Computed values

Crystal & Symmetry & Case & Theory & Result \\
\hline
Hg$_3$ZnSTe$_3$ & R3m & under biaxial strain of +2.4% in the (11$\bar{2}$0) plane, other dimensions fixed & DFT-LDA & elastic strain energy 11.54 meV per atom; direction-averaged in-plane stress σ$_{ip}$ (positive for tension) 2.465 GPa \\
Sn$_2$Si$_3$Ge$_3$ & Pm & uniaxial strain ε = -1% along [001] & GFN1-xTB (tight binding) & elastic strain energy 0.698 meV per atom; longitudinal stress in uniaxial tension (+) or compression (−) -0.862 GPa \\
BaNiPF & P4/nmm & under biaxial strain of +1.6% in the (001) plane, other dimensions fixed & PET-MAD-S 1.6 (machine-learned potential) & elastic strain energy 4.543 meV per atom; direction-averaged in-plane stress σ$_{ip}$ (positive for tension) 2.338 GPa \\
orthorhombic tridymite (SiO2) & C2221 & +1% biaxial strain in the (100) plane & r2SCAN meta-GGA & elastic strain energy 0.837 meV per atom; direction-averaged in-plane stress σ$_{ip}$ (positive for tension) 0.893 GPa \\